At the rev-vdW-DF2 level, SiIN(CH3)2 adsorbed on Si-terminated TaSi2(10-12) (remark: this method missed its lab check) shows a formation energy (against CH4(g), NH3(g), SiH4(g), HI(g) and H2(g)) of -0.87 eV. At the rev-vdW-DF2//r²SCAN+rVV10 level, the reaction O-[C4H12NSi]* + RuCp2 → O-Ru(C5H5)* + [C4H12NSi]C5H5 (RuCp2 = bis(cyclopentadienyl)ruthenium) at a full inhibitor layer of bis(dimethylamino)dimethylsilane (bound by SiMe2(NMe2)2 + H* → SiC4H12N* + C2H7N; 0.7 per nm²) on methylated amorphous SiO2 (a model of SiOCH), with 2.8 Si-CH3 and 1.4 OH per nm² (1.45 nm² cell) (remark: not checked against measurements; one patch of a glass that a learned potential made; the slab may have a lower form) shows a reaction energy (from the separated reactants to the adsorbed products) of 2.36 eV and a reaction energy (from the separated reactants to the separated products) of 3.47 eV. At the a collision-limit estimate on ωB97M(2)//PBE0-D3(BJ) level, the gas-phase reaction AuMe3(thf) → AuMe3 + THF (thf: tetrahydrofuran) (remark: not checked against measurements) shows a log10 of an upper bound on the high-pressure rate constant in s⁻¹ (200 °C) of 9.1, a log10 of an upper bound on the high-pressure rate constant in s⁻¹ (300 °C) of 10.7 and a log10 of an upper bound on the high-pressure rate constant in s⁻¹ (400 °C) of 11.9. According to LAK on r²SCAN geometries, an In atom (bonded to 5 O at 2.06 to 2.53 Å) in In-Ga-Zn oxide (amorphous, 5:1:3 metal atomic ratio) (melt-quench model no. 2, without defects) (remark: such values missed their lab check, which had only other elements; a learned potential made the glass) has a quadrupole coupling C_Q of ¹¹⁵In of 276 MHz. At the r²SCAN with a full core hole level, an O atom (neighbours In at 2.13 Å (which has 5 O), In at 2.24 Å (5 O), In at 2.29 Å (5 O), In at 2.52 Å (6 O); 2.71 Å from the defect) at an O vacancy (charge +2; the missing O was bonded to 3 In; nearest metals In at 2.2 Å, In at 2.4 Å, In at 2.6 Å, In at 3.2 Å and In at 3.6 Å) in amorphous In2O3 (1 eV broadening, energy scale calibrated to ZnO's measured peak) (remark: such values missed their lab check; a learned potential made the glass) shows an onset of the O K-edge absorption (where the cross-section reaches 0.25 Mb) of 531.01 eV, a centroid of the O K-edge absorption (over 528 to 548 eV) of 537.86 eV, a peak energy of the O K-edge absorption (1st of 4 peaks) of 532.5 eV, a peak energy of the O K-edge absorption (2nd of 4 peaks) of 535.8 eV, a peak energy of the O K-edge absorption (3rd of 4 peaks) of 538.1 eV and a peak energy of the O K-edge absorption (4th of 4 peaks) of 544.6 eV. According to LAK on r²SCAN geometries, an O atom (bonded to 1 Ga and 2 Zn; 3.46 Å from the defect) at interstitial H (charge +1; as a hydroxyl; nearest metals Zn at 2.5 Å, Zn at 2.7 Å, Zn at 2.8 Å, Ga at 2.8 Å and Ga at 3.1 Å) in amorphous Ga-Zn-O with Ga:Zn = 1:2 (remark: such values missed their lab check; a learned potential made the glass; includes a lasting rearrangement of the glass) has a quadrupole coupling C_Q of ¹⁷O of 2.89 MHz. According to r²SCAN+rVV10//rev-vdW-DF2, WBr5* + H* → WBr4* + HBr* on W(110) (remark: this method puts whole depositions too far uphill) has a reaction energy (each species adsorbed separately) of 1.55 eV. At the RPBE//rev-vdW-DF2 level, H loss from NHN* to give N2* and H* on the N-terminated (10-11) facet of epsilon-TaN (remark: not checked against measurements) shows a reaction energy (each species adsorbed separately) of -0.32 eV. At the ωB97M-V/C-PCM//B3LYP-D4 level, the aqueous cleavage of the Si-Si bond of Si(GeH3)(SiH3)(OH)-SiH3 (a cluster model of SiGe) by HF (3 further explicit waters, etchant at 1 mol/L, associative path) (remark: this method missed its lab check) shows a Gibbs energy barrier at 25 °C (largest rise from the reactants or any minimum reached first) of 105.1 kJ/mol and a log10 of the Eyring rate per bond in s⁻¹ (25 °C, 1 mol/L of etchant) of -5.6. According to r²SCAN+rVV10//rev-vdW-DF2, an adlayer of OH on Si-terminated NbSi2(10-12) (1.53 nm² cell) (remark: not checked against measurements) has a mean formation energy per adsorbate (0.7 per nm², against H2O(g) and H2(g)) of -1.38 eV, a mean formation energy per adsorbate (2.0 per nm², against H2O(g) and H2(g)) of -1.38 eV and a mean formation energy per adsorbate (3.9 per nm², against H2O(g) and H2(g)) of -1.29 eV. At the PBEsol on HSE06 geometries level, the model's only Al atom bonded to six O in the amorphous Al2O3 in a stack of a-HfO2/a-Al2O3 stack (remark: atoms' shifts narrowly missed their lab check; one small model of the interface; the frozen core made Al's shifts 12% off in test molecules) shows an initial-state Al 2p binding-energy shift (relative to the mean line inside the amorphous Al2O3) of -0.14 eV. At the ωB97M-V/C-PCM//B3LYP-D4 level, the aqueous cleavage of the Ge-H bond of GeH(GeH3)2-H (a cluster model of germanium) by OH⁻ (3 further explicit waters, etchant at 1 mol/L, an alternative to the lowest path found, direct path with no adduct) (remark: this method missed its lab check; ωB97M-V's barriers for Ge and SiGe are far above those from measured etch rates) shows a Gibbs energy barrier at 25 °C (largest rise from the reactants or any minimum reached first) of 130.6 kJ/mol.